Calculated properties

Within r2SCAN ΔSCF on r2SCAN+rVV10 geometries, a surface Ge atom (bonded to 3 Ge, and to Si of the adsorbate; 0.1 Å above the adsorbate-free surface's top heavy atom) beside the adsorbed product of the step Ge-H* + SiMe3(NMe2) → Ge-SiMe3* + HNMe2 on H–Ge(100)(2×1) with one Ge–H bond per dimer atom (adsorbed at a surface density of 0.78 × 10¹⁴ per cm²) (remark: its lab check passed, but had no case like this; a 3p hole stands in for the 3d one; the product may have lower forms) is found to have a Ge 3d5/2 core-level binding energy (CLBE, from the surface's pre-adsorption vacuum level, aligned to one measured peak) of 33.50 eV, a Ge 3d5/2 BE shift from the substrate signal of -0.15 eV, a Ge 3d5/2 XPS shift due to initial-state effects, measured from the substrate's own peak of -0.23 eV and a Ge 3d5/2 final-state shift vs. the substrate line of 0.08 eV.
Within r2SCAN ΔSCF on r2SCAN+rVV10 geometries, a surface Ge atom (bonded to 3 Si, and to C of the adsorbate; 0.5 Å below the adsorbate-free surface's top heavy atom) beside intact adsorbed hexafluoroacetylacetone (enol) on bare Si0.5Ge0.5(100), with buckled dimers (p(2×2)) (coverage 0.82 per nm²) (remark: its lab check passed, but had no case like this; one random arrangement of the alloy; a 3p hole stands in for the 3d one) is found to have a Ge 3d5/2 core-level binding energy (CLBE, from the surface's pre-adsorption vacuum level, aligned to one measured peak) of 34.17 eV, a Ge 3d5/2 BE shift from the substrate signal of 0.25 eV, a Ge 3d5/2 XPS shift due to initial-state effects, measured from the substrate's own peak of 0.09 eV and a Ge 3d5/2 final-state shift vs. the substrate line of 0.16 eV.